crystal & system & method & remark & calculated bandgap (counting any defect levels) [eV] \\
\hline
Al0.83Sc0.17N, layered hexagonal, buckling suppressed by constraint, Lu dopant on 8.33% of cation sites & fully relaxed, single Al36Sc8Lu4N48 SQS & DFT-LDA & the same calculation in HSE06 missed its lab check & 1.7 \\